Calculated properties

With HISS, we obtain for SnCd5S4Te2 (space group P3m1) a mean electron mass of 0.25 m_e.